First-principles data

When Li$_{2}$Be$_{2}$PSb (space group P4mm) is calculated with DFT-PBEsol, the lowest optical phonon frequency at Γ (imaginary shown as negative) is 100.8 cm^-1.
We ran DFT-PBEsol on CaRuRhP$_{2}$ (space group I-4m2) (fixed SrRuRhP$_{2}$ cell) and found that its c-axis resistivity–mean free path product is 20.09 10⁻¹⁶ Ω m².